Calculated properties

crystal	space group	theory	result	expt.
Mg2K2Si2O7	P-31m, #162	r²SCAN, of the electrons alone, at long wavelengths	optical anisotropy Δn 0.018; refractive index 1.673	-
ZrNI	I-4m2, #119	r²SCAN, of the electrons alone, at long wavelengths	optical anisotropy Δn 0.315; refractive index 2.434	-
BeF2	P4_12_12, #92	r²SCAN, of the electrons alone, at long wavelengths	optical anisotropy Δn 0.004; refractive index 1.342	BeF2 (amorphous): refractive index = 1.275 (visible light, printed wavelength doubtful)
ZnGeClF3	Pmn2_1, #31	r²SCAN, of the electrons alone, at long wavelengths	optical anisotropy Δn 0.108; refractive index 1.621	-
Mo2O6·H2O	P-1, #2	r²SCAN, of the electrons alone, at long wavelengths	optical anisotropy Δn 0.459; refractive index 2.216	-
PdCs2As2	Cmcm, #63	r²SCAN, of the electrons alone, at long wavelengths	optical anisotropy Δn 0.657; refractive index 2.645	-
AuSiP	R3m, #160	HSE06, of the electrons alone, at long wavelengths	optical anisotropy Δn 0.103; refractive index 3.330	-
HgS2C2N2	C2/m, #12	r²SCAN, of the electrons alone	optical anisotropy Δn 0.647; refractive index 1.969	-
AgC2N3	P3_121, #152	r²SCAN, of the electrons alone, at long wavelengths	optical anisotropy Δn 0.641; refractive index 1.960	-
MoO2Br2	Cc, #9	r²SCAN, of the electrons alone	optical anisotropy Δn 0.233; refractive index 2.264	-
K3Be4P5O18	C2, #5	r²SCAN, of the electrons alone, at long wavelengths	optical anisotropy Δn 0.018; refractive index 1.512	-
KCuO	I4/mmm	HSE06, of the electrons alone, at long wavelengths	optical anisotropy Δn 0.140; refractive index 1.783	-
KBO2	R-3c, #167	r²SCAN, of the electrons alone, at long wavelengths	optical anisotropy Δn 0.102; refractive index 1.534	refractive index = 1.526 (at 589 nm, middle principal value)
TaOI3	C2/m, #12	r²SCAN, of the electrons alone, at long wavelengths	optical anisotropy Δn 0.045; refractive index 2.479	-
demicheleite-(I) (BiSI)	-	r²SCAN, of the electrons alone, at long wavelengths	optical anisotropy Δn 0.648; refractive index 2.943	-
AuRbS	Cmcm, #63	r²SCAN, of the electrons alone, at long wavelengths	optical anisotropy Δn 0.496	-
K2SnB2O6	R-3m, #166	r²SCAN, of the electrons alone, at long wavelengths	optical anisotropy Δn 0.120; refractive index 1.684	-
BiAsTe2Se	R3m, #160	r²SCAN, of the electrons alone, at long wavelengths	optical anisotropy Δn 1.386; refractive index 5.447	-
Au3RbCs2P2	R-3m, #166	r²SCAN, of the electrons alone, at long wavelengths	optical anisotropy Δn 0.437; refractive index 2.537	-
TiMg2SiO6	R-3, #148	HSE06, of the electrons alone, at long wavelengths	optical anisotropy Δn 0.146; refractive index 1.881	-
Sr3Zn3Sb4	I-43d	r²SCAN, of the electrons alone, at long wavelengths	optical anisotropy Δn 0.000; refractive index 4.281	-
BiAg2Tl3Te4	C2/m, #12	r²SCAN, of the electrons alone, at long wavelengths	optical anisotropy Δn 0.513; refractive index 4.080	-
PdAg2I6	C2/m, #12	r²SCAN, of the electrons alone, at long wavelengths	optical anisotropy Δn 1.597; refractive index 3.016	-
K7Rb5Se6	Amm2, #38	r²SCAN, of the electrons alone, at long wavelengths	optical anisotropy Δn 0.020; refractive index 1.865	-